First-principles data

MgZn$_{2}$Be$_{2}$Te$_{5}$ in #119 by SCAN => calculated density 5.03 g/cc
Ti$_{47}$NiGe$_{48}$ in #6 by DFT (r2SCAN) => calculated density 6.29 g/cc, cohesive energy 4.88 eV per atom, total density of states (TDOS) at E$_{F}$ 0.334 per eV per atom
WIr$_{6}$ in #176 by DFT (r2SCAN) => calculated density 22.03 g/cc, energy above the lowest-energy combination of other phases 67 meV/atom, cohesive energy 7.39 eV per atom, total density of states (TDOS) at E$_{F}$ 0.97 per eV per atom
Ca5Y4Ge10 in Pm by DFT (r2SCAN) => calculated density 4.79 g/cc, energy above the lowest-energy combination of other phases 21 meV/atom, cohesive energy 4.26 eV per atom, total density of states (TDOS) at E$_{F}$ 0.32 per eV per atom
Mg$_{4}$MnGe$_{3}$O$_{12}$ in #148 by r²SCAN+U => calculated density 4.81 g/cc, energy above the lowest-energy combination of other phases 7 meV/atom
Zr$_{3}$N$_{4}$ (zirconium(IV) nitride) in #176 by DFT (r2SCAN) => calculated density 5.21 g/cc, energy above the lowest-energy combination of other phases 128 meV/atom, cohesive energy 6.85 eV per atom; vs expt.: Zr3N4 (cubic (c-Zr3N4), I-43d): density = 7.15 g/cm³
La$_{3}$Pd$_{4}$Zn$_{7}$ in #12 by DFT (r2SCAN) => calculated density 8.06 g/cc, energy above the lowest-energy combination of other phases 19 meV/atom, cohesive energy 3.36 eV per atom, total density of states (TDOS) at E$_{F}$ 0.52 per eV per atom
CaAcAlHfO$_{6}$ in #4 by DFT (r2SCAN) => calculated density 7.71 g/cc, cohesive energy 6.85 eV per atom
Ru3Ga2Al2 in I4/mmm by DFT (r2SCAN) => calculated density 8.68 g/cc, energy above the lowest-energy combination of other phases 43 meV/atom, cohesive energy 5.09 eV per atom, total density of states (TDOS) at E$_{F}$ 0.56 per eV per atom
ThGeTe in #139 by DFT (r2SCAN) => calculated density 8.71 g/cc, cohesive energy 5.16 eV per atom, total density of states (TDOS) at E$_{F}$ 0.20 per eV per atom; vs expt.: ThGeTe (tetragonal): density = 8.97 g/cm³ (powder, X-ray density)
NaSr2Ir6B6 in Fddd by DFT (r2SCAN) => calculated density 10.48 g/cc, energy above the lowest-energy combination of other phases -12 meV/atom, cohesive energy 6.27 eV per atom, total density of states (TDOS) at E$_{F}$ 0.18 per eV per atom
TiMoN$_{2}$ in #166 by DFT (r2SCAN) => calculated density 7.32 g/cc, energy above the lowest-energy combination of other phases 159 meV/atom, cohesive energy 6.06 eV per atom, total density of states (TDOS) at E$_{F}$ 0.50 per eV per atom
ordered BeGe$_{0.5}$Si$_{0.5}$N$_{2}$ in #7 by DFT (r2SCAN) => calculated density 4.13 g/cc, energy above the lowest-energy combination of other phases 3 meV/atom, cohesive energy 5.47 eV per atom
K$_{2}$CuNbO$_{3}$Te in #129 by DFT (r2SCAN) => calculated density 4.77 g/cc, energy above the lowest-energy combination of other phases 102 meV/atom, cohesive energy 4.75 eV per atom, total density of states (TDOS) at E$_{F}$ 0.15 per eV per atom
Co$_{4}$CuGa$_{9}$Ge$_{2}$ in #3 by rev-vdW-DF2 => calculated density 7.20 g/cc, energy above the lowest-energy combination of other phases 32 meV/atom, total density of states (TDOS) at E$_{F}$ 0.33 per eV per atom
K$_{2}$NaZn$_{4}$InF$_{12}$ in #44 by r²SCAN+rVV10 => calculated density 4.52 g/cc, cohesive energy 3.84 eV per atom
LiAlTeSe in #33 by r²SCAN+rVV10 => calculated density 3.80 g/cc, energy above the lowest-energy combination of other phases 7 meV/atom, cohesive energy 3.67 eV per atom
LaNbNi$_{2}$Si$_{2}$ in #187 by DFT (r2SCAN) => calculated density 6.63 g/cc, energy above the lowest-energy combination of other phases 30 meV/atom, cohesive energy 5.56 eV per atom, total density of states (TDOS) at E$_{F}$ 0.42 per eV per atom
ordered HgAl$_{2}$Ge$_{0.5}$Si$_{0.5}$As$_{4}$ in #6 by r²SCAN+rVV10 => calculated density 5.35 g/cc, energy above the lowest-energy combination of other phases 37 meV/atom, cohesive energy 3.41 eV per atom
LiMgB$_{3}$C$_{3}$ in #182 by r²SCAN+rVV10 => calculated density 2.39 g/cc, energy above the lowest-energy combination of other phases 32 meV/atom, cohesive energy 5.96 eV per atom
Co$_{2}$SnAs in #14 by r²SCAN+rVV10 => calculated density 8.99 g/cc, energy above the lowest-energy combination of other phases 3 meV/atom, cohesive energy 4.24 eV per atom, total density of states (TDOS) at E$_{F}$ 0.13 per eV per atom
YB2C2 in P4/mbm by DFT (r2SCAN) => calculated density 4.39 g/cc, energy above the lowest-energy combination of other phases -48 meV/atom, cohesive energy 6.88 eV per atom, total density of states (TDOS) at E$_{F}$ 0.18 per eV per atom
CrNb$_{4}$V$_{2}$SiO$_{20}$ in #6 by r²SCAN+rVV10 => calculated density 3.25 g/cc, energy above the lowest-energy combination of other phases 22 meV/atom, cohesive energy 6.31 eV per atom
Ga$_{5}$Cr$_{7}$O$_{17}$ in #63 by r²SCAN+U => calculated density 4.72 g/cc, energy above the lowest-energy combination of other phases 61 meV/atom